First-principles data

With HSE06 ΔSCF on r²SCAN+rVV10 geometries, we obtain for a C atom (in C6H16HfN2O; bonded to 2 H, N and C; one of 2 alike) of the adsorbed product of the step O-Hf(NEtMe)3* + O → O-HfO(NEtMe)2* + NEtMe (earlier: Hf(NEtMe)4 binds at O-H and loses NEtMe as HNEtMe) on α-cristobalite SiO2(101) with 4.9 single silanols per nm² (coverage 0.61 per nm²) (remark: its lab check passed, but had no case like this; the product may have lower forms) a C 1s binding energy (referenced to the vacuum level of the adsorbate-free surface, calibrated to one measured line) of 291.38 eV.

With HSE06 ΔSCF on r²SCAN+rVV10 geometries, we obtain for a C atom (bonded to O and Co, and to O of the surface) of intact adsorbed CoCp(CO)2 on bare monoclinic HfO2(-111) (coverage 0.76 per nm²) (remark: its lab check passed, but had no case like this; less sure, as electrons probably drifted into a level that the hole pulls down) a C 1s binding energy (referenced to the vacuum level of the adsorbate-free surface, calibrated to one measured line) of 292.42 eV.